Simulation summary

At the r2SCAN+rVV10 level, F8IY [P1, No. 1] shows a formation enthalpy of -2.70 eV atom⁻¹.

At the r2SCAN level, Co2Pd4Sc3Sn3 [I4/mmm, No. 139] shows a shear modulus G of 47 GPa and a modulus of elasticity in tension of 126 GPa.

At the r2SCAN+rVV10 level, Ga2SeTe [R3m, No. 160] shows a shear modulus G of 18 GPa and a modulus of elasticity in tension of 44 GPa.

According to r2SCAN, CaTh2Sc [P21/m] has a formation enthalpy of 0.07 eV atom⁻¹.

At the r2SCAN level, CZr3 [Cm, No. 8] (spin-unpolarized) shows a mass per unit volume of 6.32 g/cm3, an E_coh per atom of 6.71 eV atom⁻¹ and a DOS at the Fermi level of 0.478 per eV per atom.

According to r2SCAN, F6NbZr [Fm-3m, No. 225] has a volume per atom of 18.6 Å3/atom.

According to r2SCAN+U, Li3MnO4 [Pmn21, No. 31] has a mass per unit volume of 2.81 g/cm3 and a signed distance to the hull of all other phases (positive above) of 60 meV atom⁻¹.

According to PBEsol+DMFT at 600 K with a fixed double counting, Ca8La12Fe8AgC12Sb7 [Fm-3m] (double counting: fixed, bands: pbesol, kelvin: 600) has a smaller of the magnetic-ion shares of the valence and conduction band edge states in DMFT, taken as 0 when no gap exists or a wide band sets it of 0.00 %.

At the r2SCAN+rVV10 level, FIrO3 [Imma, No. 74] shows a formation enthalpy of -0.75 eV atom⁻¹.

According to r2SCAN, Al8CrFe3 [P42/mnm, No. 136] has a mass per unit volume of 4.62 g/cm3, a signed distance to the hull of all other phases (positive above) of 47 meV atom⁻¹, an E_coh per atom of 4.05 eV atom⁻¹ and a DOS at the Fermi level of 0.06 per eV per atom.

At the SCAN level, NSb [Pca21, No. 29] shows a mass per unit volume of 5.48 g/cm3.

At the r2SCAN+rVV10 level, COTeTh2 [P3m1, No. 156] shows a volume per atom of 22.2 Å3/atom.